Calculated properties

Al$_{2}$Co$_{3}$W (#123) (+1.5% biaxial strain in the (001) plane) was studied in r²SCAN, where its electronic DOS in a window of about ±0.2 eV centered on the Fermi energy equals 0.447 states/eV per atom, its ΔE vs. the undeformed cell equals 6.933 meV per atom and its half-trace of the in-plane stress tensor (compression negative) equals 6.113 GPa.
ScNbSn (P4/nmm) was studied in GGA-PBEsol, where its electronic DOS in a window of about ±0.2 eV centered on the Fermi energy equals 1.031 states/eV per atom, its direction-averaged Drude plasma frequency equals 3.460 eV, its Drude plasma frequency for light polarized in the basal plane equals 3.681 eV, its unscreened plasma frequency along c equals 2.970 eV, its orientation-averaged ρλ product equals 11.94 10⁻¹⁶ Ω m² and its bulk resistivity × MFP, basal plane equals 11.34 10⁻¹⁶ Ω m².
AlPd$_{2}$Fe$_{2}$ (#166) was studied in DFT-LDA, where its electronic DOS in a window of about ±0.2 eV centered on the Fermi energy equals 0.933 states/eV per atom, its spin polarization P close to the Fermi level equals -57.63 % and its maximum site-projected spin moment equals 2.593 μB.
Within r²SCAN, Ru$_{3}$Nb$_{2}$La (#123) is found to have an electronic DOS in a window of about ±0.2 eV centered on the Fermi energy of 0.610 states/eV per atom.
Within HSE, CaBa (#164) is found to have an electronic DOS in a window of about ±0.2 eV centered on the Fermi energy of 1.176 states/eV per atom.
In$_{2}$Nb$_{5}$Ta (#139) was studied in mBEEF, where its electronic DOS in a window of about ±0.2 eV centered on the Fermi energy equals 0.573 states/eV per atom.
HfTiTa4 (F-43m) (on the lattice of HfZrTa4) was studied in BEEF-vdW, where its electronic DOS in a window of about ±0.2 eV centered on the Fermi energy equals 2.584 states/eV per atom.
Within GFN1-xTB (tight binding), Ti$_{3}$SSe$_{5}$ (#156) (remark: doubtful: it relaxed to a cell whose proportions differ from the given one's by over 8%) is found to have an electronic DOS in a window of about ±0.2 eV centered on the Fermi energy of 2.089 states/eV per atom.
Within HSE, AlY$_{2}$CaO (#123) is found to have an electronic DOS in a window of about ±0.2 eV centered on the Fermi energy of 0.327 states/eV per atom, a shear modulus (VRH average) of 58.45 GPa, a Hill-averaged Young's modulus of 140.1 GPa, a single-crystal elastic constant C11 of 157.6 GPa, a single-crystal elastic constant C12 of 48.16 GPa and a single-crystal elastic constant C13 of 38.09 GPa.
Within OFR2, GePb9 (R3m) (remark: doubtful) is found to have an electronic DOS in a window of about ±0.2 eV centered on the Fermi energy of 0.295 states/eV per atom.
Ag$_{3}$PtSc$_{4}$ (#123) was studied in MS0, where its electronic DOS in a window of about ±0.2 eV centered on the Fermi energy equals 0.666 states/eV per atom.
Ir$_{2}$EuBaGe$_{6}$ (#38) was studied in r2SCAN+SOC, where its electronic DOS in a window of about ±0.2 eV centered on the Fermi energy equals 0.619 states/eV per atom, its maximum site-projected spin moment equals 6.403 μB and its magnitude of the largest atomic orbital magnetic moment equals 0.350 μB.